{"formula": "wurtzite InAs", "sg": "P63mc", "case": "(10-10) surface, ending in InAs over InAs", "xc": "r2SCAN+rVV10", "mean tensile surface stress (τ11 + τ22)/2 [N/m]": 0.5}